DFT results

| crystal | space group | case | method | result |
|---|---|---|---|---|
| layered perovskite Sr2VO4 | - | +1.5% biaxial strain in the (110) plane | vdW-DF-cx | net magnetization 0.12 μB/atom |
| Cd3Hg2Se5 | I-4m2, no. 119 | -2.4% biaxial strain in the (110) plane | Stillinger-Weber (force field) | cell volume per atom 27.2 A^3/atom |
| Hf3TiSe8 | - | sheet | DFT (PBEsol) | length of lattice vector a 3.658 Å; lattice constant b 12.64 Å; average nearest-neighbour interatomic distance 2.608 Å; height difference Δz between the highest and lowest atoms 3.209 Å |
| LaZrNO2 | I212121, no. 24 | on the lattice of LaTiNO2 | DFT (PBEsol) | electron effective mass m* 0.58 mₑ |